[PBEsol] tetragonal CdPb₄Se₅ (space group I-4m2): mean electron mass = 0.56 m_e
[PBEsol] orthorhombic HfZr₃O₈ (space group Amm2): mean electron mass = 0.79 m_e
[PBE] tetragonal AlScN₂ (space group P4/mmm): mean electron mass = 0.24 m_e
[mBJ] Li2S (space group Pnma): mean electron mass = 0.90 m_e
[r²SCAN] beta-chromium phosphate, (001) in-plane biaxial strain of +1.5% (remark: not the ground state): mean electron mass = 1.30 m_e
[PBEsol] rhombohedral NaAuBr₂ (space group R-3m): mean electron mass = 0.24 m_e
[r²SCAN] rhombohedral LiYTe₂ (space group R3m): mean electron mass = 2.18 m_e
[r²SCAN] rhombohedral RbSn₂N₃O₁₂ (space group R-3): mean electron mass = 0.72 m_e
[PBE] rhombohedral InAlP₂ (space group R3m), +2% (0001) biaxial strain, out-of-plane dimension fixed: mean electron mass = 0.10 m_e
[PBE] monoclinic GaAl₃N₄ (space group Pm), -3% [100] uniaxial strain, lateral dimensions fixed: mean electron mass = 0.28 m_e
[PBEsol] NaLiTa2O6 (space group R32) (remark: doubtful): mean electron mass = 0.57 m_e
[PBE+rVV10L] rhombohedral TiMn₃O₆ (space group R3) (remark: doubtful): mean electron mass = 2.14 m_e
[rev-vdW-DF2] WMoS₂Te₂, 2D sheet, both in-plane lattice constants changed by +2.4%: mean electron mass = 0.42 m_e
[r²SCAN] BaSnS2 (space group P21/c), -1% uniaxial strain along [010]: mean electron mass = 0.72 m_e
[PBE] monoclinic MgCdZn₂Te₄ (space group Pm): mean electron mass = 0.10 m_e
[LDA] trigonal HfSi₅C₆ (space group P3m1): mean electron mass = 0.93 m_e
[AM05] tetragonal GaAl₄Sb₅ (space group I-4): mean electron mass = 0.07 m_e
[PBEsol] monoclinic InGa₅P₃As₃ (space group Pm): mean electron mass = 0.06 m_e
[GLLB-SC] trigonal AlNO₄ (space group P3₁21), shear strain of +1.5% between the [0001] and [1-100] directions: mean electron mass = 0.65 m_e
[PBE] rhombohedral Zn₂InAl₃O₈ (space group R-3m): mean electron mass = 0.30 m_e
[PBEsol] rhombohedral BaSc₂SnO₆ (space group R32): mean electron mass = 0.39 m_e
[PBEsol] rhombohedral HgCd₂Zn₂S₅ (space group R3m), +3% (0001) biaxial strain, out-of-plane dimension fixed: mean electron mass = 0.08 m_e
[LDA] monoclinic zinc metastannate (space group C2/m), shear strain of +0.75% between the [100] and [010] directions: mean electron mass = 0.13 m_e
[WC] Sc5Ga2N7 (space group R-3m): mean electron mass = 0.37 m_e
[PBE] tetragonal LaLuAl₂O₆ (space group I-42m): mean electron mass = 0.73 m_e
[PBEsol] GeSi3O8 (space group C2), -1.6% uniaxial strain along [100]: mean electron mass = 0.60 m_e
[r²SCAN] trigonal CdZn₂Se₃ (space group P3m1), under uniaxial strain of +0.5% in the [11-20] direction: mean electron mass = 0.12 m_e
[PBEsol] monoclinic Cd₃SeTe₂ (space group Cm) (remark: doubtful: the differences between the cells may be largely numerical noise or rounding): mean electron mass = 0.05 m_e
[rVV10] monoclinic WMo₃O₁₂ (space group Pm), under uniaxial strain of +1.5% in the [100] direction: mean electron mass = 1.12 m_e
[PBEsol] orthorhombic LiAlZr₂O₆ (space group Pmm2): mean electron mass = 0.54 m_e
[PBEsol+D3] tetragonal SnSi₄C₅ (space group I-4m2), shear strain of +3.6% between the [100] and [001] directions: mean electron mass = 0.29 m_e
[optB88-vdW] rhombohedral InBN₂ (space group R3m), 5 GPa: mean electron mass = 0.18 m_e